Simulation summary

crystal & space group & case & functional & remark & result \\
\hline
gas-phase ligand exchange Cu(iPr-amd) + Al(CH3)3 → Cu(CH3) + Al(iPr-amd)(CH3)2 & - & iPr-amd: N,N'-diisopropylacetamidinate & ωB97X-D3(BJ) & - & reaction entropy at 298 K and 1 bar -27.9 J/(mol K); zero-point contribution to the reaction enthalpy 4.7 kJ/mol \\
V_O with added Cl near the a-SiO$_2$/a-InGaZnO$_4$ interface (model 2) & - & 0.5 Å deep in a-InGaZnO$_4$, measured from interface 1 & HISS & one site in one model; shallow levels aren't counted; includes a wider rearrangement of the stack & stable charge across the gap of amorphous InGaZnO4 1 e \\
Ru & P6$_3$/mmc & cleavage fracture on a (0001) plane decorated with Ca_Ru substitutional defects, Ca areal density 3.95 nm⁻², i.e. 1 per 4 in-plane primitive cells, uncharged cell, interlayer spacing 2.13 Å at the cut & r²SCAN & - & traction (at a rigid opening of 2.2 Å) 7.09 GPa \\
dissociation of adsorbed Ti(NH)I$_2$ into adsorbed TiNI$_2$ and H on the N/Ti-terminated TiN(100) surface & - & - & rev-vdW-DF2 & this method missed its lab check & activation barrier from the adsorbed reactant 1.23 eV \\